[r2SCAN meta-GGA] Ce2ZrO6 [P-3m1]: shear modulus = 88 GPa, Young's modulus = 231 GPa
[r2SCAN meta-GGA] Ta4GaSi [P4/mcc, No. 124]: shear modulus = 128 GPa, Young's modulus = 320 GPa
[DFT (PBEsol)] RbCeTe2 [R-3m, No. 166]: shear modulus = 15 GPa, Young's modulus = 38 GPa
[r2SCAN meta-GGA] BaCa7Ta12O38 [R3, No. 146]: shear modulus = 38 GPa, Young's modulus = 101 GPa
[r2SCAN meta-GGA] Ba3Ir2Ga [P4/mmm]: shear modulus = 11 GPa, Young's modulus = 31 GPa
[r2SCAN meta-GGA] YPd2O4 [I4_1/a, No. 88]: shear modulus = 66 GPa, Young's modulus = 177 GPa
[r2SCAN meta-GGA] Li2HfWO6 [Pc, No. 7]: shear modulus = 67 GPa, Young's modulus = 163 GPa
[r²SCAN+rVV10] InGeSb [P-3m1]: shear modulus = 24 GPa, Young's modulus = 62 GPa
[r2SCAN meta-GGA] RbDyZnTe3 [Cmcm, No. 63]: shear modulus = 10 GPa, Young's modulus = 27 GPa
[r2SCAN meta-GGA] Ti2ZnIn [P4/mmm, No. 123]: shear modulus = 66 GPa, Young's modulus = 163 GPa
[r2SCAN meta-GGA] GaZr31N32 [Pm-3m, No. 221]: shear modulus = 155 GPa, Young's modulus = 388 GPa
[r2SCAN meta-GGA] ThIr [Cmcm, No. 63]: shear modulus = 22 GPa, Young's modulus = 64 GPa
[r2SCAN meta-GGA] Nb2Be17 [R-3m]: shear modulus = 162 GPa, Young's modulus = 354 GPa; vs measured: shear modulus 143 GPa (hR19), Young's modulus 296 GPa (polycrystal, 298 K, dynamic)
[r²SCAN+rVV10] AuAlS2 [P6_3/mmc, No. 194]: shear modulus = 33 GPa, Young's modulus = 89 GPa
[r2SCAN meta-GGA] ZrNbCu [P4/nmm, No. 129]: shear modulus = 48 GPa, Young's modulus = 130 GPa
[r2SCAN meta-GGA] Sc5Ru [C2/m]: shear modulus = 38 GPa, Young's modulus = 97 GPa
[r²SCAN+rVV10] Ti4C3N [R-3m, No. 166]: shear modulus = 214 GPa, Young's modulus = 510 GPa
[r2SCAN meta-GGA] In3GaN4 [P63mc]: shear modulus = 66 GPa, Young's modulus = 174 GPa
[r2SCAN meta-GGA] γ-Y2Si2O7 [P2_1/c, No. 14]: shear modulus = 66 GPa, Young's modulus = 172 GPa; vs measured: shear modulus 61 GPa (γ, ceramic), Young's modulus 155 GPa (γ, ceramic)
[r2SCAN meta-GGA] MnSn4Se5 [I4, No. 79]: shear modulus = 17 GPa, Young's modulus = 43 GPa
[r²SCAN+rVV10] Ba3SeO6 [R-3]: shear modulus = 26 GPa, Young's modulus = 73 GPa
[r2SCAN meta-GGA] MnFeAl4 [P4/mmm, No. 123]: shear modulus = 91 GPa, Young's modulus = 215 GPa
[r²SCAN+rVV10] MgSn3Br8 [R-3m, No. 166]: shear modulus = 8 GPa, Young's modulus = 20 GPa
[r2SCAN meta-GGA] Fe4Co3Si3 [R3m, No. 160]: shear modulus = 124 GPa, Young's modulus = 319 GPa